Calculated properties

At the HSE06 level, the (10-10) surface of Y3NiZn2Al3 (space group P-62m) (12.0 Å film) shows a WF of 2.95 eV. At the r2SCAN level, Ca2Pd3Zn (space group R-3m) shows a unit-cell parameter a of 5.602 Å and a c-axis length of 12.35 Å.